Simulation summary

| Crystal | Space group | Theory | Result |
|---|---|---|---|
| Ac2ZnO4 | P4/nmm | r²SCAN | decomposition energy ΔEd (compound minus competing phases) 22 meV per atom |
| NaZr₃TiN₅ (sodium zirconium titanium nitride) | C2/m, no. 12 | r²SCAN | decomposition energy ΔEd (compound minus competing phases) 26 meV per atom; electronic density of states at the Fermi level N(EF) 0.22 per eV per atom |
| Sc₃CuC₄ (scandium copper carbide) | Immm, no. 71 | r²SCAN | decomposition energy ΔEd (compound minus competing phases) 49 meV per atom; electronic density of states at the Fermi level N(EF) 0.32 per eV per atom |
| NbFeP | Pnma | r²SCAN | decomposition energy ΔEd (compound minus competing phases) -49 meV per atom; electronic density of states at the Fermi level N(EF) 0.26 per eV per atom |